Simulation summary

Formula & Space group & System & Theory & Remark & Total energy minus that of the R3 configuration in which 100% of pairs are unlike [meV per atom] \\
\hline
rhombohedral YGaAl$_2$O$_6$ & R32, no. 155 & R3 ordering, 25% unlike pairs & GGA-PBEsol & doubtful: it includes the strain energy of another functional's geometry & 74.95 \\
rhombohedral Li$_2$TaNbO$_6$ & R3, no. 146 & R3 ordering, 23% unlike pairs & r²SCAN & doubtful: it includes the strain energy of another functional's geometry & 172.3 \\
rhombohedral Sc$_2$InGaO$_6$ & R3, no. 146 & R3 ordering, 12% unlike pairs & PBE0 & doubtful: it includes the strain energy of another functional's geometry & -4.806 \\
Y2LuScO6 & R3 & R3 order with 50% unlike pairs & GGA-PBE & - & 11.14 \\